Simulation summary

K2Ag2SnTe4 (No. 42) was studied in r2SCAN+rVV10, where its hole effective mass along b equals 0.26 m₀, its c-axis hole mass mh,c equals 1.1 m₀ and its mh* (∥ a) equals 2.0 m₀.
Within DFT-r2SCAN, Fe5NiPt2 (No. 55) is found to have a mean atomic volume of 13 Å^3/atom.
Ag2Se (No. 63) was studied in r2SCAN shifted to the HSE06 gap, where its RI at 589 nm (along a) equals 3.77, its refractive index n along [010] at λ = 589 nm equals 3.90 and its refractive index at 589 nm for light polarized along c equals 3.09.
Within DFT-r2SCAN, Mg2Ag3Zn2 (No. 12) is found to have a density of states at the Fermi energy of 0.25 per eV per atom.
Mg5PdGa4 (P4/mmm) was studied in DFT-r2SCAN, where its resistivity–mean free path product along the worst axis equals 11.8 ×10⁻¹⁶ Ω m².
Within DFT-r2SCAN, Rh3ZnIn2 (No. 123) is found to have an elastic constant C11 of 259 GPa, an elastic constant C12 of 138 GPa, an elastic constant C13 of 140 GPa, an elastic constant C33 of 267 GPa, an elastic constant C44 of 93.1 GPa and an elastic constant C66 of 96.5 GPa.
Within r2SCAN+U, KSrVF6 (No. 163) is found to have an E(VB) − E(VB−1) in the spin channel of the valence-band maximum of 0.00 eV.
Within r2SCAN+rVV10, IrTe2 (No. 5) is found to have a L* of 74, an a* of 1, a CIELAB yellow-blue coordinate b* of -3 and a C* (CIELAB color) of 3.
PtPo (R-3m) was studied in r2SCAN+rVV10, where its formation enthalpy equals -0.2 eV/atom.
La2CuPuS5 (No. 36) was studied in DFT-r2SCAN, where its La 5d projected DOS at the Fermi level (states/eV per La atom) equals 0.007, its La 4f projected DOS at the Fermi level (states/eV per La atom) equals 0.002, its Cu 3d projected DOS at the Fermi level (states/eV per Cu atom) equals 0.024, its Pu 6d projected DOS at the Fermi level (states/eV per Pu atom) equals 0.007, its Pu 5f projected DOS at the Fermi level (states/eV per Pu atom) equals 0.21 and its S 3p projected DOS at the Fermi level (states/eV per S atom) equals 0.011.
Within r2SCAN+rVV10, C22H28MnN6O10S2 (No. 2) is found to have a principal component of the electric field gradient at the manganese site of -2.63 ×10²¹ V/m², an asymmetry parameter of the electric field gradient at Mn of 0.77, a Mn quadrupolar coupling constant CQ (absolute value) of 21.0 MHz, a highest zero-field quadrupole resonance frequency of the Mn nuclei of 5.76 MHz, a principal component of the electric field gradient at the sulfur site of -21.8 ×10²¹ V/m² and an asymmetry parameter of the electric field gradient at S of 0.86.
Cr2MoSiO6 (No. 1) was studied in r2SCAN+U, where its effective density of states in the valence band at 300 K equals 4.8e+19 cm^-3, its E(VB) − E(VB−1) in the spin channel of the valence-band maximum equals 1.75 eV and its depth of the opposite-spin valence-band top below the VBM equals 2.02 eV.